{"formula": "Rh6LiSi4", "sg": "P-6m2, no. 187", "xc": "PET-MAD-S 1.6 (machine-learned potential)", "shear modulus (VRH average) [GPa]": 73.90, "Young's modulus (Voigt–Reuss–Hill average) [GPa]": 196.3, "elastic constant C11 [GPa]": 290.8, "elastic constant C12 [GPa]": 148.9, "elastic constant C13 [GPa]": 153.9, "elastic constant C33 [GPa]": 228.9}